DFT results

According to LDA, Sc2AlN3 (Immm) (-1.5% biaxial strain in the (001) plane) has an energy relative to the unstrained cell of 7.713 meV/atom and a mean in-plane stress, positive in tension of -8.373 GPa. At the PBE0@PBE level, a 2D sheet of tungsten dioxide shows an electron affinity of 4.17 eV. According to rev-vdW-DF2, tetragonal SiSeH2 (P4/mmm) has a density of states within about 0.2 eV of the Fermi level of 0.341 states/eV per atom and a mean Fermi velocity of 6.781 10⁵ m/s. At the GGA-PBEsol level, hexagonal HfCo6Ge6 (P6/mmm) shows a density of states within about 0.4 eV of the Fermi level of 0.704 states/eV per atom.